DFT results

the Co-Pd-Ni compound CoPdNi4 (Cmmm, orthorhombic) (ε_biax = +0.75% in the (001) plane) was studied in r2SCAN meta-GGA, where its magnetic moment per atom equals 0.9 μ_B/atom.